Calculated properties

[BEEF-vdW] orthorhombic ordered Ta0.75Nb0.25C [Cmmm, #65], compare: mixture: formation energy in BEEF-vdW = -0.564 eV per atom, spread of the formation energy over BEEF-vdW's ensemble = 0.195 eV per atom, spread of the energy above the mixture of its competing phases = 4 meV per atom, share of the ensemble in which it lies below the mixture of its competing phases = 3 %
[BEEF-vdW] tetragonal Sc5Pt2Bi [I4/mcm, #140], compare: mixture: formation energy in BEEF-vdW = -0.827 eV per atom, spread of the formation energy over BEEF-vdW's ensemble = 0.155 eV per atom, spread of the energy above the mixture of its competing phases = 36 meV per atom, share of the ensemble in which it lies below the mixture of its competing phases = 18 %